Computed values

Within hybrid DFT (HSE06), trigonal Ba3La6CoNi2 (#162) is found to have an enthalpy of formation of -0.04 eV/atom.
tetragonal Fe3Ni2 (#139) was studied in DFT-PBEsol, where its enthalpy of formation equals 0.03 eV/atom.
Within hybrid DFT (HSE06), Fe3Co4Pd3 (P3m1) (remark: doubtful: it includes the strain energy of another functional's geometry) is found to have an enthalpy of formation of -0.10 eV/atom.
Within SevenNet-l3i5 (machine-learned potential), cubic ordered Hf0.5Ti0.5F3 (#225) is found to have an enthalpy of formation of -3.45 eV/atom.